First-principles data

| Crystal | Space group | System | Functional | Remark | Result |
|---|---|---|---|---|---|
| Pb5S3Se2 | C2/m | (110) surface, 8.0 Å film | GGA-PBEsol | - | specific surface energy 0.43 J/m^2 |
| orthorhombic PbSbO₂I | #63 | - | AM05 | - | E_f -1.12 eV per atom |
| hexagonal Na₃Ba₃PBi₂ | #189 | - | GGA-PBEsol | - | E_f -0.78 eV per atom |
| Ba2HfO4 | I4/mmm | (001) surface, 13.3 Å film | r2SCAN+D3(BJ) | doubtful: the cell, or its vacuum, may be too small for this result | calculated VBM–CBM gap 3.25 eV |
| tetragonal Hf₂NiZnN | #129 | - | GGA-PBEsol | without LO-TO splitting | highest optical phonon frequency at Γ 571 cm-1 |
| TiTaNb | I4mm | (100) surface, 6.5 Å film | r2SCAN meta-GGA | doubtful: the cells may differ in a second way, such as a distortion that only some of them made, so their differences needn't come from the stated change | specific surface energy 2.20 J/m^2 |
| tetragonal Mo₄Rh₂AlNi | #123 | - | HSE06 hybrid DFT | - | N(E) within ~0.4 eV of EF 0.510 states/eV per atom |
| tetragonal Ta₄Pt₂CoNiCu₄Al₄ | #121 | - | GGA-PBEsol | - | E_f -0.35 eV per atom |
| Ga3P2As | C2/m | neutral Ga vacancy (next to 1 Ga and 3 P), 36-atom cell, from the pure elements | SevenNet-0 (machine-learned potential) | - | formation enthalpy 1.67 eV |
| tetragonal MgAg₂Sn | #123 | In incorporated on the Sn sublattice (In_{Sn}), 1 in 8 | r2SCAN meta-GGA | - | cell length a 4.284 Å; cell parameter along the c axis 4.218 Å; average nearest-neighbor distance at the 12-coordinate dopant site 3.005 Å; change in average atomic volume -0.122 % |
| orthorhombic SrPd₁₂ | #71 | Cd incorporated on the Pd sublattice (Cd_{Pd}) (site 2 of 3), 1 in 24 | PET-OMat-S (machine-learned potential) | - | substitution energy -1.09 eV |
| SiAs2 | - | neutral Si vacancy (site 1 of 2) in a sheet, 48-atom cell | GGA-PBEsol | - | conduction band minimum below the vacuum level 4.65 eV |
| tetragonal MoFeIr₆ | #123 | neutral vacancy on the Fe sublattice (V_{Fe}), 32-atom cell | PBEsol+DMFT | not the ground state | highest long-lived on-site d-electron moment in the paramagnetic (PM) phase 2.121 μB; max. instantaneous d moment 2.565 μB |
| Ca2Zn3InGa4 | P-4m2 | neutral Ca vacancy, 30-atom cell | DFT-LDA | - | N(E) within ~0.4 eV of EF 0.340 states/eV per atom |
| monoclinic ordered In₀.₃₇₅Ga₀.₁₂₅Al₀.₅Sb₀.₃₇₅As₀.₆₂₅ | #6 | - | HSE06 hybrid DFT | - | density 4.818 g/cm³; average nearest-neighbour interatomic distance 2.537 Å; cell length a 7.365 Å; b 4.256 Å; cell parameter along the c axis 14.09 Å; ∠(a, c) of the conventional cell 99.88 degrees |
| trigonal Cd₅ZnSTe₅ | #156 | Cu incorporated on the Cd sublattice (Cu_{Cd}) (site 4 of 5), 1 in 15 | HSE06 hybrid DFT | doubtful | total magnetic moment per cell 0.000 μB; maximum local spin moment 0.000 μB |
| tetragonal MnGa₂O₄ | #82 | Au incorporated on the Mn sublattice (Au_{Mn}), 1 in 5 | GGA-PBEsol | - | calculated HOMO-LUMO energy gap ΔEHL 0.000 eV |
| rhombohedral KInSbH | #160 | - | r2SCAN meta-GGA | - | calculated VBM–CBM gap 1.18 eV |
| (100) tetragonal SrAu₂Zn₂ surface | #129 | 4.5 Å film | GGA-PBEsol | - | E_vac − EF 3.69 eV |
| monoclinic ordered Si₀.₇₅Ge₀.₂₅S | #5 | - | SCAN | doubtful: it includes the strain energy of another functional's geometry | E_f -0.45 eV per atom |
| Ca2Pd2SnGe3 | Cm | - | GGA-PBEsol | - | V/N 19.7 Å³/atom |
| Ba6SrCa5Mg4 | C2/m | - | HSE06 hybrid DFT | doubtful: it includes the strain energy of another functional's geometry | E_f -0.03 eV per atom |
| monoclinic Ta₄W₄Mo₃ | #12 | - | EAM (force field) | - | V/N 16.5 Å³/atom |
| tetragonal La₃Ni₂N₃P₂ | #139 | neutral interstitial N (Nᵢ), 50-atom cell | GGA-PBEsol | - | N(E) within ~0.4 eV of EF 0.325 states/eV per atom |
| (100) monoclinic Nb₄Au surface | #12 | 6.7 Å film | HSE06 hybrid DFT | doubtful: it includes the strain energy of another functional's geometry | specific surface energy 3.50 J/m^2 |
| Nb3C2 | R-3c | - | PET-OMat-S (machine-learned potential) | - | K0 243 GPa |
| V16ON | Cmmm | - | GGA-PBEsol | - | V/N 12.1 Å³/atom |
| Ag2La4HgSn | Pmmm | Cd substituting for Ag (site 2 of 2), 12.5% Cd | MS0 | - | N(E) within ~0.4 eV of EF 0.886 states/eV per atom |
| (101̄1) rhombohedral Cr₂Pd₂C surface | #166 | 4.8 Å film | r2SCAN meta-GGA | doubtful | average nearest-neighbour interatomic distance 2.206 Å; slab thickness d between the centres of the outermost atoms 3.980 Å; shortest nearest-neighbor distance 1.922 Å |
| monoclinic Pb₂CoTeO₆ | #12 | neutral vacancy on the Pb sublattice (V_{Pb}), 30-atom cell | r2SCAN+rVV10 | - | total magnetic moment per cell 11 μB; maximum local spin moment 2.876 μB |
| δ′-Ti₂N | - | - | HSE12s | - | N(E) within ~0.4 eV of EF 0.334 states/eV per atom |
| CrMn2Co | P4/mmm | (110) surface, 6.0 Å film | PBEsol+DMFT | - | highest long-lived on-site d-electron moment in the paramagnetic (PM) phase 3.107 μB; max. instantaneous d moment 3.391 μB |